Simulation summary

Crystal	Method	Remark	Segregation energy from the same defect in bulk NiSi (negative if bound) [eV]
diffusion of the interstitial B along the (011) twin boundary in MnP-type NiSi	GGA-PBEsol	not checked against measurements	-0.36